First-principles data

Crystal & Symmetry & Case & Theory & Remark & Result \\
\hline
AuGa$_{4}$Pd$_{3}$Sr$_{2}$ & P$\bar{4}$m2 & Ga-site Cd (site 1 of 3), substituted fraction x = 1/16 & DFT (PBEsol) & - & substitution energy 0.6 eV \\
GeRu$_{2}$Ta & - & (100)-oriented film, ca. 8 Å thick, in the ordered crystal's own setting, outermost Ru sites occupied by Os & optB88-vdW & - & density of states within about 0.2 eV of the Fermi level 0.666 states/eV per atom \\
Al$_{4}$As$_{2}$GaN$_{3}$ & P1 & - & DFT-LDA & doubtful & hole mass (harmonic mean over directions) 1.490 m_e \\
Ir$_{4}$NiRh$_{4}$ & I4/mmm & (110) facet, 11.3 Å slab & hybrid DFT (HSE06) & doubtful: it includes the strain energy of another functional's geometry & surface energy 2.8 J/m² \\
YZrGe & I4/mmm & As substituting for Ge, 1 in 10 & DFT (r2SCAN) & - & density of states within about 0.4 eV of the Fermi level 0.967 states/eV per atom \\
CdHg$_{3}$SeTe$_{3}$ & R3m & Se-site Sb, substituted fraction x = 1/4 & PET-OMat-S+D3(BJ) (machine-learned potential) & - & substitution energy 1.1 eV \\
CuIrO$_{4}$ & I4$_{1}$md & (110) facet, 8.8 Å slab & MACE-MPA-0 (machine-learned potential) & - & surface energy 0.8 J/m² \\
Fe3RuP4 & C2 & - & DFT (PBEsol) & - & mean distance from Ru to its 6 nearest neighbours 2.346 Å; mean distance from Fe to its 6 nearest neighbours 2.296 Å \\
CuLaPdSb$_{2}$ & Cmme & Sb-site Bi (4-fold site), substituted fraction x = 1/12 & PET-OMAD-S (machine-learned potential) & - & substitution energy 0.4 eV \\
Cl$_{6}$K$_{3}$Y & R$\bar{3}$ & Cl-site I, substituted fraction x = 1/18 & optB86b-vdW & - & calculated widest gap near the Fermi level 4.501 eV; calculated gap between filled and empty levels 4.501 eV \\
Cr2GaSe4 & Fd-3m & - & DFT (r2SCAN) & - & lattice constant a 10.65 Å \\
GaNbZr & P4/nmm & - & DFT (PBEsol) & - & energy of formation -0.5 eV per atom \\
AlIn$_{2}$P$_{3}$ & Cmc2$_{1}$ & (010) facet, 10.5 Å slab & vdW-DF3-opt1 & - & electron affinity 4.1 eV \\
wurtzite magnesium selenide & - & Se-site Sn, substituted fraction x = 1/24 & DFT (PBEsol) & doubtful: the run may have ended in a false, metastable or unconverged electronic or spin state & calculated gap between filled and empty levels 0.000 eV \\
BaBr$_{3}$Rb & Pmmn & Rb-site Sr, substituted fraction x = 1/6 & DFT (r2SCAN) & - & net spin moment of the cell 1 μB; largest spin moment on one atom 0.054 μB \\
Ca$_{2}$Cl$_{2}$Te & P$\bar{3}$m1 & (11$\bar{2}$0) facet, 9.0 Å slab & DFT (PBEsol) & - & electron affinity 2.1 eV \\